When solid Pt(cod)(C4F9)2 (C4F9 has SMILES F[C-](F)C(F)(F)C(F)(F)C(F)(F)F) (molecular crystal, space group P-1, 4 formula units per primitive cell) is calculated with rev-vdW-DF2, the mean Pt-C bond length is 2.222 Å, the shortest intermolecular F-H contact is 2.29 Å, the shortest intermolecular F-F contact is 2.75 Å, the shortest intermolecular F-C contact is 3.15 Å and the shortest intermolecular Pt-C contact is 3.92 Å.